Formula	Symmetry	Case	Theory	Result
trigonal SnCdAu₃	P3m1	+2.4% shear deformation between [112̄0] and [0001]	SevenNet-0 (machine-learned potential)	E_strain 0.030 meV/atom; σ_shear 0.026 GPa
tetragonal Zr₃HfO₈	P4̄m2	-3% (001) biaxial strain	GGA-PBE	strain along the (001) plane normal 1.565 %
tetragonal Cr₂Ca₂SiO₇	P4̄2₁m	-	r²SCAN	largest atomic spin magnetic moment 2.750 Bohr magnetons
hexagonal Ru₂Ba₃KO₉	P6₃/mmc	-	WC	largest atomic spin magnetic moment 1.452 Bohr magnetons